First-principles data

| Formula | Symmetry | Theory | Largest paramagnetic-state d-shell local moment at long times [Bohr magnetons] | Instantaneous d-shell moment (maximum over sites) [Bohr magnetons] | Quasiparticle mass enhancement factor m*/mb |
|---|---|---|---|---|---|
| BiCuS4Ti | Imma, No. 74 | PBEsol+DMFT | 0.045 | 1.478 | 1.084 |